crystal; case; functional; remark; result
amorphous mixed oxide of indium, gallium and zinc in the atomic proportions 3:1:1; "O atom (bonded to 2 In and 1 Ga; 3.82 Å from the defect) at interstitial H (charge +1; as a hydroxyl; nearest metals Ga at 2.5 Å, Zn at 2.6 Å, In at 2.7 Å, In at 2.9 Å and In at 3.1 Å)"; DFT (r2SCAN); "such values missed their lab check; a learned potential made the glass; the sign means little, as η is near 1"; "¹⁷O QCC (C_Q) 3.55 MHz; asymmetry parameter of the nuclear quadrupole interaction 0.92"
reduced-density amorphous InGaZnO4 (ρ = 5.24 g cm⁻³); "O atom (bonded to 3 In; to 3 In and 1 Zn without the defect; 3.14 Å from the defect) at an O vacancy holding two H (charge +2; as one H on metal and a hydroxyl; the missing O was bonded to 2 Ga and 1 Zn; nearest metals Ga at 1.9 Å, Ga at 1.9 Å, Zn at 2.6 Å, In at 3.6 Å and Ga at 3.8 Å)"; DFT (r2SCAN); "such values missed their lab check; a learned potential made the glass"; "¹⁷O QCC (C_Q) 3.96 MHz; asymmetry parameter of the nuclear quadrupole interaction 0.84"
amorphous In-Ga oxide (In:Ga = 3:1); O atom (bonded to 4 In at 2.10 to 2.43 Å), defect-free, quenched sample 1; r2SCAN with semicore states; "such values missed their lab check; a learned potential made the glass; the sign means little, as η is near 1"; ¹⁷O QCC (C_Q) 3.01 MHz
amorphous mixed oxide of indium, gallium and zinc in the atomic proportions 3:2:1; O atom (bonded to 2 In and 1 Zn at 2.06 to 2.09 Å), no defects, quench #1; LAK on r2SCAN geometries; "such values missed their lab check; a learned potential made the glass"; ¹⁷O QCC (C_Q) 2.89 MHz
amorphous In-Ga mixed oxide with a molar In-to-Ga ratio of 1:5; "O atom (bonded to 4 Ga; 2.81 Å from the defect) at interstitial H (charge -1; as a hydroxyl; nearest metals Ga at 2.4 Å, Ga at 2.4 Å, In at 2.5 Å, In at 2.6 Å and Ga at 3.0 Å)"; DFT (r2SCAN); "such values missed their lab check; a learned potential made the glass; metals trap two of the electrons, and in HSE06 such forms are almost never as stable as charge +1"; "¹⁷O QCC (C_Q) -3.25 MHz; asymmetry parameter of the nuclear quadrupole interaction 0.15"
amorphous In-Zn mixed oxide with a molar In-to-Zn ratio of 2:1; "O atom (bonded to 4 In; 3.27 Å from the defect) at interstitial H (charge +1; as a hydroxyl; nearest metals Zn at 2.7 Å, In at 2.7 Å, In at 2.9 Å, Zn at 3.0 Å and In at 3.2 Å)"; LAK on r2SCAN geometries; "such values missed their lab check; a learned potential made the glass"; ¹⁷O QCC (C_Q) 0.93 MHz
amorphous mixed oxide of indium, gallium and zinc in the atomic proportions 1:3:6; "O atom (bonded to 2 In and 1 Zn; 3.19 Å from the defect) at an O vacancy holding one H (charge +1; as H on metal; the missing O was bonded to 1 Ga and 3 Zn; nearest metals Ga at 1.7 Å, Zn at 2.1 Å, Zn at 2.4 Å, Zn at 2.8 Å and Zn at 3.3 Å)"; LAK on r2SCAN geometries; "such values missed their lab check; a learned potential made the glass"; ¹⁷O QCC (C_Q) 5.36 MHz
amorphous Ga2O3 (a-Ga2O3); "O atom (bonded to 4 Ga; 3.19 Å from the defect) at interstitial H (charge +1; as a hydroxyl; nearest metals Ga at 2.2 Å, Ga at 2.3 Å, Ga at 2.6 Å, Ga at 2.9 Å and Ga at 2.9 Å)"; HSE06 on r2SCAN geometries; "such values missed their lab check; a learned potential made the glass; includes a lasting rearrangement of the glass"; ¹⁷O QCC (C_Q) 2.89 MHz
amorphous In-Ga mixed oxide with a molar In-to-Ga ratio of 2:1; "O atom (bonded to 3 In; 3.00 Å from the defect) at an O vacancy (charge +2; the missing O was bonded to 2 In and 1 Ga; nearest metals Ga at 1.8 Å, In at 2.5 Å, In at 2.6 Å, In at 2.9 Å and In at 3.4 Å)"; HSE06 on r2SCAN geometries; "such values missed their lab check; a learned potential made the glass; includes a lasting rearrangement of the glass"; ¹⁷O QCC (C_Q) 4.31 MHz
amorphous mixed oxide of indium, gallium and zinc in the atomic proportions 5:1:6; "O atom (bonded to 1 Ga and 3 Zn; 3.00 Å from the defect) at interstitial H (charge -1; as H on metal; nearest metals Zn at 1.7 Å, In at 2.0 Å, In at 2.6 Å, Zn at 3.0 Å and Ga at 3.1 Å)"; DFT (r2SCAN); "such values missed their lab check; a learned potential made the glass; usually not the lowest form at this charge"; "¹⁷O QCC (C_Q) -2.98 MHz; asymmetry parameter of the nuclear quadrupole interaction 0.40"
amorphous mixed oxide of indium, gallium and zinc in the atomic proportions 4:1:1; "O atom (bonded to 2 In and 1 Ga; 2.60 Å from the defect) at an O vacancy (charge +2; the missing O was bonded to 2 In, 1 Ga and 1 Zn; nearest metals Ga at 2.3 Å, In at 2.3 Å, In at 2.5 Å, Zn at 2.7 Å and In at 3.6 Å)"; DFT (r2SCAN); "such values missed their lab check; a learned potential made the glass; includes a lasting rearrangement of the glass"; "¹⁷O QCC (C_Q) 4.94 MHz; asymmetry parameter of the nuclear quadrupole interaction 0.57"
amorphous In-Zn mixed oxide with a molar In-to-Zn ratio of 1:5; "O atom (bonded to 4 Zn; 2.59 Å from the defect) at interstitial H (charge -1; as H on metal; nearest metals Zn at 1.7 Å, Zn at 1.9 Å, Zn at 2.3 Å, Zn at 2.6 Å and Zn at 3.1 Å)"; DFT (r2SCAN); "such values missed their lab check; a learned potential made the glass; usually not the lowest form at this charge"; "¹⁷O QCC (C_Q) -1.30 MHz; asymmetry parameter of the nuclear quadrupole interaction 0.67"